Calculations on SiMe3(OH) adsorbed on Ir(111), with a quarter layer of O in fcc hollows (2×2) (coverage 0.98 per nm², intact) with rev-vdW-DF2 yield a shortest bond from adsorbate O to surface Ir of 2.22 Å.